CrPd2Ag intermetallic (space group P4/mmm, #123) by PBEsol → C13 140.0 GPa, C33 218.4 GPa, C44 103.1 GPa, maximum spin magnetic moment on a single atom 3.253 μB, ν_VRH 0.310, polycrystalline longitudinal sound velocity 4.945 km s⁻¹
HfSi2 (hafnium disilicide) (space group P21/m, #11) by PBEsol → average DOS within approximately ±0.4 eV of the Fermi level 0.278 states/eV per atom, modulus of rigidity (Hill average) 100.9 GPa, isotropic Young's modulus in the Voigt–Reuss–Hill (VRH) scheme 243.7 GPa, ν_VRH 0.207, polycrystalline longitudinal sound velocity 5.779 km s⁻¹, isotropic aggregate VS 3.511 km s⁻¹
Ca2Zn7In intermetallic (space group C222, #21), substitutional Cu on the Zn site (site 3 of 5), 1 in 21 by r2SCAN+D3(BJ) → average DOS within approximately ±0.4 eV of the Fermi level 0.406 states/eV per atom
TiIrCoSi (space group F-43m), (110) surface, 10.4 Å film by PBEsol (remark: not the ground state) → net magnetization 0.14 μB per atom
titanium tantalum germanide Ti2TaGe2 (space group P4/mbm, #127), (100) facet, 13.5 Å film by r2SCAN+D3(BJ)-ATM → specific surface energy 2.75 J/m2
Mg2LaNbN4 (space group Pmn21), Se substituting for N (site 3 of 3), 1 in 16 by HSE06 → theoretical largest gap near EF 1.719 eV, theoretical gap between the highest occupied and lowest unoccupied levels 0.928 eV, net magnetic moment of the simulation cell (spin only) 1 μB, maximum spin magnetic moment on a single atom 0.256 μB
barium iron rhodium arsenide BaFeRhAs2 (space group I-4m2, #119), (100) facet, 4.0 Å film by r2SCAN → specific surface energy 0.81 J/m2
hafnium zirconium tin sulfide HfZrSnS6 (space group R3, #146), two-dimensional crystal, 3 layers by HSE06+D3 → theoretical direct band gap 1.979 eV